The band of the Si-O stretch of OH bonded to Si (mixed with the motion of the slab's own bonds; the lower in wavenumber of 2 such; one mode per cell) at the reacting site before the step O-HfCl3* + MeNH2 → O-HfCl2(NHMe)* + HCl (earlier: HfCl4 binds at O-H and loses Cl as HCl) on α-cristobalite SiO2(101) with a single-silanol density of 4.9 nm⁻² (1.6 nm² cell) was studied in rev-vdW-DF2 (remark: not checked against measurements), where its infrared intensity (per cell, field normal to the surface) equals 41 km/mol.